crystal, method, segregation energy per defect [eV], boundary energy [J/m²], excess volume [Å], specific resistance [fΩ m²]
a Σ19(116) grain boundary in Mo with S in hole 1 and S in hole 3, r²SCAN, -2.99, -0.983, 0.839, 1.214